First-principles data

CaAgSb (calcium silver antimonide) (P-6m2) by DFT-HSE06 → calculated band-gap energy 0.0 eV
Mg-Zr-Mo compound MgZr2Mo (P4/mmm) by DFT-HSE06 → density of electronic states g(E) within roughly 0.2 eV on either side of the Fermi level 0.687 states/eV per atom, mean magnitude of the group velocity on the Fermi surface 4.364 10⁵ m/s
Au2AlInO4 (gold aluminum indium oxide) (R-3m) by DFT-PBEsol → volume 13 A^3/atom
K2CdSnBr6 (potassium cadmium tin bromide) (R3) by AM05 (remark: without LO-TO splitting) → highest optical phonon frequency at Γ 152 cm^-1
strontium chromium rhenium oxide (Fm-3m) by DFT-r2SCAN (remark: doubtful) → heat of formation -2.6 eV per atom
AsS2 (P6_3/mmc) by DFT (LDA) (remark: doubtful: it includes the strain energy of another functional's geometry) → heat of formation 0.1 eV per atom
Ta6PtAl (Pm-3) by BLYP → density of electronic states g(E) within roughly 0.2 eV on either side of the Fermi level 1.285 states/eV per atom
Mg2VO3 (Immm), -2% uniaxial strain along [010] by DFT-r2SCAN → largest local magnetic moment (spin contribution) 2.511 μ_B, strain energy E_s 4.353 meV/atom, uniaxial stress (tension positive) -7.384 GPa
In3TiCu2O6 (C2/m) by PBEsol+DMFT → long-time d-shell moment in the paramagnet (maximum over sites) 0.721 μ_B, maximum equal-time d-shell moment 1.515 μ_B, quasiparticle mass enhancement factor m*/m_b 1.966
W-Rh-Al compound WRh4Al3 (I4/mmm) by DFT-HSE06 → density of electronic states g(E) within roughly 0.2 eV on either side of the Fermi level 0.546 states/eV per atom
LiScTe2 (P-3m1) by DFT-r2SCAN → cell length a 4.149 Å, cell length c 6.985 Å, density 4.898 g cm⁻³, avg. NN distance r_NN 2.951 Å
nickel germanate (Fd-3m), -1.5% uniaxial deformation along [110] by PBEsol+U → total magnetic moment per atom 0.6 μB per atom
Sr-Sc-Ni-Ga compound SrScNi2Ga2 (P-3m1), at the lattice parameters of SrScPt2Ga2 by DFT-PBEsol → Hill-averaged Poisson ratio 0.255, polycrystalline longitudinal elastic wave velocity v_l 4.071 km/s, transverse acoustic velocity v_T in polycrystalline form 2.334 km/s, θ_D from elastic constants 283.6 K
OsCoSn4 (I422) by DFT-PBEsol → volume 19 A^3/atom
RbAuF6 (rubidium gold fluoride) (R-3) by DD-RSH-CAM → calculated band-gap energy 8.6 eV
C7H3F2Bi (P21/m) by SevenNet-l3i5+D3(BJ) (machine-learned potential) → volume 12 A^3/atom